{"formula": "Ta4Pt2CoNiCu4Al4", "sg": "#121", "xc": "BLYP", "remark": "doubtful: it includes the strain energy of another functional's geometry", "enthalpy of mixing ΔH_mix from the P-4m2 end members Ta2PtNiCu2Al2 and Ta2PtCoCu2Al2 [meV per atom]": -1.734}
{"formula": "Zr5Pb3Sb", "sg": "#193", "case": "Al at the Pb position (Al_Pb), site fraction 1/12", "xc": "HSE06", "substitutional energy [eV]": 0.0}
{"formula": "Ga2TeS", "sg": "P-3m1", "case": "sheet, 2 layers", "xc": "HSE06+D3", "energy of cleavage [J m-2]": 0.2}
{"formula": "Nb4N5", "sg": "#87", "case": "(100) slab, 3.4 Å thick layer", "xc": "r2SCAN", "E_surf [J m-2]": 1.9}